Y2Si [No. 63] / optB88-vdW / density of states within about 0.2 eV of the Fermi level 0.611 states/eV per atom
YCo2NiB [No. 123] / BLYP / density of states within about 0.2 eV of the Fermi level 0.230 states/eV per atom
ZnPt2In [No. 25] / HSEsol / density of states within about 0.2 eV of the Fermi level 0.231 states/eV per atom / mean Fermi velocity 12.44 10⁵ m/s
Ir4RhAl5 [No. 83] / PBEsol / density of states within about 0.2 eV of the Fermi level 0.286 states/eV per atom / shear modulus (Hill average) 115.6 GPa / Young's modulus (Hill average) 298.9 GPa / elastic constant C11 389.6 GPa / elastic constant C12 154.7 GPa / elastic constant C13 173.5 GPa
CuSn2Sb [No. 166], at the lattice parameters of AuSn2Sb / HSE06 / density of states within about 0.2 eV of the Fermi level 0.471 states/eV per atom / mean Fermi velocity 9.452 10⁵ m/s
cubic BaNbO3, P = 15 GPa / SCAN / density of states within about 0.2 eV of the Fermi level 0.227 states/eV per atom
TiInSeS [No. 160], at the lattice parameters of ZrInSeS / r²SCAN+SOC / density of states within about 0.2 eV of the Fermi level 0.787 states/eV per atom / mean Fermi velocity 2.849 10⁵ m/s
Zr5Mo [No. 12] / LDA / density of states within about 0.2 eV of the Fermi level 1.347 states/eV per atom
HfCuGeSi [No. 129] / LDA / density of states within about 0.2 eV of the Fermi level 0.397 states/eV per atom
SrCu2Sn2 [C2/m] / LDA / density of states within about 0.2 eV of the Fermi level 0.411 states/eV per atom
ZrTa [No. 129], at the lattice parameters of ZrMo / rev-vdW-DF2 / density of states within about 0.2 eV of the Fermi level 1.269 states/eV per atom / mean Fermi velocity 4.308 10⁵ m/s
Zr2PtPd [No. 65], at the lattice parameters of Ti2PtPd / r²SCAN+rVV10 / density of states within about 0.2 eV of the Fermi level 0.706 states/eV per atom / mean Fermi velocity 6.134 10⁵ m/s
TaPt2 [No. 63], strained +4.5% in shear between [001] and [100] / r²SCAN+rVV10 / density of states within about 0.2 eV of the Fermi level 0.356 states/eV per atom
Y2Al [No. 140], at the lattice parameters of Y2Ga / LDA / density of states within about 0.2 eV of the Fermi level 1.544 states/eV per atom
ZrW3Ge2 [No. 107] / PBEsol / density of states within about 0.2 eV of the Fermi level 0.520 states/eV per atom / shear modulus (Hill average) 29.10 GPa / Young's modulus (Hill average) 82.16 GPa / elastic constant C11 145.7 GPa / elastic constant C12 142.7 GPa / elastic constant C13 143.5 GPa
YAl [No. 63] / LDA / density of states within about 0.2 eV of the Fermi level 1.186 states/eV per atom / mean Fermi velocity 2.669 10⁵ m/s